First-principles data

| crystal | symmetry | functional | E_form [eV per atom] | observed |
|---|---|---|---|---|
| Ca2V2O7 | P-1 | r²SCAN | -3.0 | formation enthalpy -3088.6 kJ/mol (298 K) |
| V4Ga2N | I41/amd | r²SCAN | -0.6 | - |
| Li3DyP2 | P-3m1 | r²SCAN | -1.2 | - |
| Mg3MoO6 | R-3 | r2SCAN+rVV10 | -2.7 | - |
| Sr2CuGa7 | P4mm | r²SCAN | -0.5 | - |
| Ti4Al | Imma | r²SCAN | -0.2 | - |
| ZrSBr | Pmmn | rev-vdW-DF2 | -1.6 | - |
| ZrTiN | Pmmn | r²SCAN | -1.3 | - |